{"compound": "Y6ScInN8", "space_group": "P2/m", "system": "-0.5% (001) biaxial strain", "method": "WC", "calculated band gap [eV]": 0.47}
{"compound": "SrCaO2", "space_group": "R-3m", "method": "DFT-PBEsol", "calculated band gap [eV]": 3.30}